DFT results

Task: estimate the GGA-PBEsol result for TaWC2 [C2/m].
Answer: density of states within about 0.4 eV of the Fermi level 0.391 states/eV per atom